Formula  Symmetry  System  Functional  Result
BeZn4Te5  I-4  -  DFT-HSE06  atomic volume 27.5 Å³ per atom
KAgCdSe2  P-1  Cu_Ag (site 2 of 2), on 1 of 6 sublattice sites  DFT-PBEsol  lattice parameter a 5.577 Å; b 7.088 Å; length of lattice vector c 7.286 Å; mean distance between the dopant and its 2 nearest neighbours 2.232 Å; volumetric strain based on volume per atom -0.796 %